amorphous SiO2 with 4.1 OH per nm², etch step (*O)2SiF2 + HF(g) + HF(g) → (*O)SiF3 + *OH + HF(g) (HF breaking the Si-O back bond, with a second HF as the proton's relay; once the site has reacted with 1 HF), at a site where one Si atom starts bonded to F at 1.57, F at 1.58, O at 1.59, O at 1.61 Å, 1.45 nm² cell | rev-vdW-DF2//r2SCAN+rVV10 (remark: r2SCAN+rVV10 missed its lab check on barriers; one patch of a glass that a learned potential made; one site of one small amorphous model; the surface is metastable, as it has a lower form) | activation energy from the adsorbed state: 1.24 eV | energy of the transition state relative to the isolated reactants: 0.03 eV | backward barrier from the adsorbed product state: 1.17 eV
hydrogen-passivated silicon (001) 2×1 surface at +1.5% strain parallel to the surface, reaction SiH4(g) + H* → SiH3* + H2(g) (exchange with a surface group; the molecule's Si atom gives one of its own H atoms to the leaving group, and takes the surface's) at a surface Si atom, 2.44 nm² simulation cell | rev-vdW-DF2//r2SCAN+rVV10 (remark: not checked against measurements) | activation energy from the adsorbed state: 2.31 eV | apparent activation energy (TS relative to the separated reactants): 2.09 eV | backward barrier from the adsorbed products: 2.33 eV | max(Ej − Ei) over all states i and later states j of the reaction path, including the desorbed state: 2.31 eV